Simulation summary

Q: What does HSE06+D3 give for InGa3Te3S (P3m1) (-2% biaxial strain in the (0001) plane)?
A: The calculated energy band gap is 1.54 eV.

Q: What does PBEsol give for trigonal WGaScO6 (P-31c)?
A: The me* is 1.11 mₑ.

Q: What does rev-vdW-DF2 give for monoclinic GaAl3In2Zn2Sr2 (C2)?
A: The volume is 23.1 Å³ per atom.

Q: What does LDA give for orthorhombic AlTi3 (Fmmm)?
A: The calculated energy band gap is 0.00 eV.
Experiment gives AlTi3 (P63/mmc) a band gap of 0 eV (metallic, no gap).